DFT results

r2SCAN+rVV10 gives a freestanding (001)-oriented rutile TiO2 (P42/mnm) film 10 cation layers thick (double-sided adsorption, 8 H2O per side per (2×2) cell of 84 Å²) (remark: not checked against measurements) a mean bond length of O bound to 2 cations (at the surface) of 1.86 Å, a mean Bader charge of O bound to 2 cations (at the surface) of -1.16 e, a mean bond length of OH bound to 1 cation (at the surface) of 1.91 Å, a mean Bader charge of OH bound to 1 cation (at the surface) of -0.60 e, a mean bond length of OH bound to 2 cations (at the surface) of 2.01 Å and a mean Bader charge of OH bound to 2 cations (at the surface) of -0.63 e. r2SCAN+rVV10 gives a free-standing (001) film of 3 cation layers cut from monoclinic (P21/c) Hf0.5Zr0.5O2 (Hf and Zr in alternate planes, bare) (remark: not checked against measurements; it may have no barrier to the lower form; only metastable) a mean bond length of O bound to 2 cations (at the face with the lower vacuum level) of 1.98 Å, a mean Bader charge of O bound to 2 cations (at the face with the lower vacuum level) of -1.23 e, a mean bond length of O bound to 3 cations (at the face with the lower vacuum level) of 2.15 Å, a mean Bader charge of O bound to 3 cations (at the face with the lower vacuum level) of -1.35 e, a mean bond length of O bound to 4 cations (at the face with the lower vacuum level) of 2.22 Å and a mean Bader charge of O bound to 4 cations (at the face with the lower vacuum level) of -1.37 e. r2SCAN+rVV10 gives a Pca2_1 HfO2 (101) slab in vacuum (8 cation layers) ([001] polar axis, 1×2 in-plane cell, 1 OH⁻ per 73 Å² cell bound to the positive side, each balanced by one H⁺ bound to the negative side) (remark: not checked against measurements) a mean bond length of O bound to 2 cations (at the polarization's positive face) of 2.00 Å, a mean Bader charge of O bound to 2 cations (at the polarization's positive face) of -1.27 e, a mean bond length of O bound to 3 cations (at the polarization's positive face) of 2.12 Å, a mean Bader charge of O bound to 3 cations (at the polarization's positive face) of -1.32 e, a mean bond length of OH bound to 2 cations (at the polarization's positive face) of 2.22 Å and a mean Bader charge of OH bound to 2 cations (at the polarization's positive face) of -0.68 e. r2SCAN+rVV10 predicts that a Pca2_1 ZrO2 (001) slab in vacuum (12 cation layers) (polar along c, both faces bare and identified by their as-cleaved polarity) (remark: not checked against measurements; the film left that phase as it relaxed, and what it became depends on the search) has a mean bond length of O bound to 2 cations (at the polarization's positive face) of 1.98 Å, a mean Bader charge of O bound to 2 cations (at the polarization's positive face) of -1.22 e, a mean bond length of O bound to 4 cations (at the polarization's positive face) of 2.23 Å and a mean Bader charge of O bound to 4 cations (at the polarization's positive face) of -1.39 e.